DFT results

crystal & space group & case & functional & remark & result \\
\hline
Sn6As3I2Cl & C2/m, No. 12 & neutral V_I, 36 atoms per supercell & DFT-PBE & - & mean outward shift of the defect site's first shell of neighbours -0.150 Å; largest shift of a host atom 0.417 Å \\
BaNbMnAs2 & I-4m2 & - & DFT-PBEsol & - & energy of formation -0.67 eV/atom \\
CuAl3(010) & R-3m, No. 166 & d_slab = 5.6 Å & DFT-PBEsol & - & mean distance to the nearest neighbour 2.556 Å; distance between the film's outermost nuclei 4.217 Å; shortest distance between two atoms 2.440 Å \\
hexagonal Na3Bi(0001) & P6_3/mmc, No. 194 & d_slab = 19.3 Å & MS2 & - & ionization energy 2.82 eV \\
CsRbNa2Be2F8 & P3, No. 143 & - & PBEsol+D3(BJ) & - & volume 16.5 Å³/atom \\
Hf2PtNiGe2 & P-4m2, No. 115 & Cu_Ni, 1 in every 4 substituted & DFT-PBE & - & calculated gap between filled and empty levels 0.000 eV \\
MgZnSi2O6 & R3, No. 146 & In_Si (site 1 of 2), 1 in every 8 substituted & DFT-PBEsol & - & lattice constant a 4.837 Å; lattice constant c 13.73 Å; mean distance from the doped site to its 6 nearest neighbours 2.091 Å; change in volume per atom 3.947 % \\
MgAl2 & Fd-3m & neutral Al vacancy, 48-atom cell, Mg-rich & SCAN & doubtful: it includes the strain energy of another functional's geometry & defect formation energy 0.65 eV \\